Computed values

Q: What does optB88-vdW give for monoclinic Pb4S2SeTe (P2/m, No. 10)?
A: The formation energy is -0.64 eV per atom.

Task: estimate the GGA-PBEsol result for orthorhombic Pt2GeSi (Pmn2_1, No. 31).
Answer: formation energy -0.62 eV per atom

Task: estimate the LDA result for monoclinic CuAlCl2Br2 (Cm, No. 8).
Answer: formation energy -1.20 eV per atom

Q: What does GGA-PBE give for Sn2GeSi (C2/m)?
A: The formation energy is 0.10 eV per atom.

Task: estimate the GGA-PBE result for trigonal HfTiVN3 (P-3m1, No. 164) (P-3m1 atomic arrangement with 33% mixed pairs) (remark: doubtful: it includes the strain energy of another functional's geometry).
Answer: formation energy -1.65 eV per atom

Q: What does GGA-PBE give for monoclinic Li2TaNbO6 (C2, No. 5) (remark: doubtful: it includes the strain energy of another functional's geometry)?
A: The formation energy is -2.61 eV per atom.

Q: What does PBE+D3(BJ) give for anti-Ruddlesden-Popper Sr4P2O (I4/mmm) (remark: doubtful: it includes the strain energy of another functional's geometry)?
A: The formation energy is -1.74 eV per atom.

In experiments on GeS (orthorhombic, Pnma), the formation enthalpy is -69 kJ/mol, or -0.358 eV/atom.
Task: estimate the rev-vdW-DF2 result for cubic GeS (F-43m, No. 216).
Answer: formation energy -0.03 eV per atom